PBEsol gives Mg2SiGeP3Bi (space group P1) a hole effective mass (harmonic mean over directions) of 0.264 m_e, a G_Hill of 24.04 GPa, a polycrystalline Young's modulus (Hill) of 63.30 GPa, a maximum phonon frequency at Γ (simulation cell) of 452.3 cm-1, a ΔE_mix vs. C2 Mg2Si2P3Bi and C2 Mg2Ge2P3Bi of -0.896 meV per atom and a Hill-averaged Poisson ratio of 0.316. r2SCAN+rVV10+SOC gives Sc3HfZr2P6 (space group C2/m, #12) a density of states N(E) averaged over approximately EF ± 0.4 eV of 0.344 states/eV per atom. PET-OMat-S (machine-learned potential) predicts that TaNbSi3C5 (space group P3m1, #156) has a heat of formation of 0.04 eV per atom. r2SCAN gives RbNa2TaSe4 (space group I-42m, #121) a lowest optical-branch frequency at the BZ center (negative for an imaginary mode) of 44.66 cm-1, an average ε∞ of 3.955, a static refractive index n(0) averaged over directions of 1.989 and a birefringence (ne − no) of 0.014.